First-principles data

* Sn4AsP3 (Pm-3m): DFT (PBEsol) alloy formation enthalpy from the Fm3̄m parent compounds SnP and SnAs 11.35 meV per atom